[DFT (LDA)] cubic Ti6Pd16Be7 (space group Fm-3m): density ρ = 9.07 g/cm3, ΔE vs. competing phases = 91 meV/atom, electronic DOS g(E_F) = 0.79 per eV per atom
[DFT-r2SCAN] orthorhombic CaCu3Pt2Ru2O12 (space group Pmmn): total magnetic moment per atom = 0.15 μB/atom